{"compound": "tetragonal WSi2", "space_group": "I4/mmm", "method": "GGA-PBEsol", "remark": "doubtful: it includes the strain energy of another functional's geometry", "energy per atom referenced to the P6422 structure [meV atom⁻¹]": -66.66}
{"compound": "β-quartz SiO2", "method": "r²SCAN", "energy per atom referenced to the P6422 structure [meV atom⁻¹]": 0.00}